DFT results

GeSe₆Sn₂ in C2/m, monoclinic was studied in HSE12, where its calculated Eg equals 1.2 eV.
GePSb₃SiZn₂ in P1, triclinic was studied in HSE06, where its calculated Eg (direct) equals 1.100 eV.
Within r2SCAN, Hg₃Se₂SnTe₂ in Fmm2, orthorhombic (fixed SnPb₃Se₂Te₂ cell) is found to have a wavenumber of the lowest-lying optical phonon at the Brillouin zone centre (negative if imaginary) of -57.20 cm^-1.
Within r2SCAN+SOC, CN₂NbTa₂ in Pm, monoclinic is found to have a formation energy per atom of -1.0 eV/atom.